Simulation summary

Pd8SbTe2 in C2/m, (100) surface, 14.2 Å film by DFT-r2SCAN → surface energy per unit area 0.52 J/m²
Au3Sn2Bi in P21/m, (010) surface, 8.4 Å film by DFT-HSE06 (remark: doubtful: it includes the strain energy of another functional's geometry) → surface energy per unit area 0.42 J/m²
FePt3Ga in C2/c, (1 0 0) facet, 6.5-Å-thick slab by PET-OMat-S (machine-learned potential) → surface energy per unit area 1.32 J/m²
HfRuPdGa in I-4m2, (1 0 0) facet, 6.3-Å-thick slab by DFT-r2SCAN → surface energy per unit area 2.08 J/m²